* amorphous multicomponent oxide with In, Ga and Zn cations in a mole ratio of 3:1:2, O atom (bonded to 3 In at 2.04 to 2.13 Å), defect-free, quenched sample 6: r²SCAN with semicore states (remark: such values missed their lab check; a learned potential made the glass) quadrupole coupling C_Q of ¹⁷O 6.07 MHz
* low-density amorphous InGaZnO4 (5.24 g/cm³), O atom (bonded to 1 In and 2 Ga; 2.89 Å from the defect) at an O vacancy holding two H (charge 0; as two H on metals; the missing O was bonded to 1 In, 1 Ga and 1 Zn; nearest metals Ga at 1.7 Å, Zn at 1.8 Å, In at 2.7 Å, Zn at 2.8 Å and In at 3.5 Å): LAK on r²SCAN geometries (remark: such values missed their lab check; a learned potential made the glass) quadrupole coupling C_Q of ¹⁷O 4.81 MHz